Crystal, Symmetry, Case, Functional, Remark, Computed band gap [eV], experimental value
rhombohedral Ti2CrMo3, "R-3m, No. 166", -, HSEsol, -, 0.0, -
trigonal RbLiZnF6, "P312, No. 149", -, vdW-DF-C09, -, 0.0, -
stibnite antimony sulfide, "Pnma, No. 62", (001) in-plane biaxial strain of +4.5%, r2SCAN+D4, -, 1.2, "unstrained Sb2S3 (Pnma): band gap 1.78 eV (298 K, direct)"
tetragonal Sn8PbGe, "P4/m, No. 83", -, hybrid DFT (HSE06), -, 0.0, -
orthorhombic Pb4SSe3, "Pmmm, No. 47", -, M05, -, 1.5, -
cubic LaAgZnIn, "F-43m, No. 216", -, vdW-DF3-opt2, -, 0.0, -
monoclinic KIBr, "C2/m, No. 12", -, hybrid DFT (HSE06), -, 3.1, -
tetragonal Tl3RbS2, "P-4m2, No. 115", external pressure of 0.5 GPa, hybrid DFT (HSE06), doubtful, 0.4, -
hexagonal hafnium ditelluride, "P63mc, No. 186", -, r2SCAN+rVV10, -, 0.0, -
trigonal TaAlSi, "P3212, No. 153", -, hybrid DFT (HSE06), -, 0.0, -
SnSi3, P-6m2, on the lattice of GeSi3, HLE17, -, 0.0, -
Fr6Se2IBr, P-6m2, -2% biaxial strain in the (0001) plane, DD-r2SCANH, -, 3.4, -
orthorhombic Mg3ZnO4, "Pmm2, No. 25", external pressure of 16 GPa, DFT (LDA), -, 2.2, -
rhombohedral CdHg4SeTe4, "R3m, No. 160", (11-20) in-plane biaxial strain of +3%, HSE12s, -, 0.0, -
trigonal Sr3STe2, "P-3m1, No. 164", same cell size and shape as Ba3STe2, MGGAC, -, 2.9, -
KBr3, P-1, -, B1WC, -, 2.6, -